Simulation summary

| compound | symmetry | method | result |
|---|---|---|---|
| Ca2Zn2HfN4 | R-3m | r2SCAN, on the structure from r2SCAN | ε∞ (r2SCAN) 7.25 |
| BZT (barium zinc tantalate) | - | HSE06 | net magnetic moment μ 0.00 μB per atom |
| MnCoAs | Pnma, orthorhombic | r2SCAN | volume per atom 13.3 Å³/atom |
| Fe2F5 | C2/c | PBE | net magnetic moment μ 0.00 μB per atom |